Calculated properties

slab model of the monoclinic ZrO2 (100) surface (P21/c, free-standing, 6 cation layers), with 2 × (O replaced by 2 F) on each face per 28 Å² cell
functional: one-shot HSE06 on r²SCAN+rVV10 orbitals and geometries
remark: not checked against measurements
specific surface energy (mean of both faces, relative to the crystal and free HF and H2O at 0 K): -0.86 J/m2
relative energy (references: monoclinic P21/c bulk, free HF and free H2O, 0 K): -246.7 meV per cation
formation energy of the F-substituted slab from the clean slab and HF with loss of H2O, per O replaced by 2 F (negative if favourable): -2.146 eV
change in ionization potential relative to the bare film (from the bulk VBM, averaged over both surfaces): -0.03 eV